First-principles data

When FeO6PuSr2 in P21/c, #14 is calculated with r²SCAN+U, the E_form is -2.90 eV atom⁻¹. We ran GW (G₀W₀@r²SCAN) on Al2CNOSc in R-3m, #166 and found that its theoretical lowest direct bandgap is 2.61 eV, its quasiparticle weight at the valence band maximum is 0.77 and its QP renormalization factor Z_CBM is 0.78.